compound, case, functional, remark, result
migration of C along a Σ3 [1-10](111) symmetric tilt grain boundary in fcc-Ir, -, PBEsol, the same calculation in r2SCAN missed its lab check, interstitial C migration energy along [1-10] 1.41 eV; interstitial C migration energy along [11-2] 1.41 eV
intergranular diffusion of C along the Σ9 (221)[1-10] symmetric tilt boundary in fcc Cu, -, RPBE, the same calculation in r2SCAN missed its lab check, interstitial C migration energy along [1-10] 0.28 eV; interstitial C migration energy along [11-4] 0.98 eV
C diffusion along the coincidence interface of Cu(111) with two sheets of graphene, "supercell with 12:13 surface unit cells, rotation angle 16.1°, in-plane strains in graphene of -1.5% and -1.5%", rev-vdW-DF2, the same calculation in r2SCAN missed its lab check; an idealized interface, interstitial C migration energy along [-101] 0.41 eV; interstitial C migration energy along [1-21] 0.41 eV
C diffusion along the coincidence-site-lattice interface between Rh(111) and Ti(0001), "16:13 coincidence cell, rotation angle 13.9°, Ti strained by 1.6% and 1.6%", RPBE, the same calculation in r2SCAN missed its lab check; an idealized interface; the defect probably lies lower away from the interface, interstitial C migration energy along [-101] 0.74 eV; interstitial C migration energy along [1-21] 0.74 eV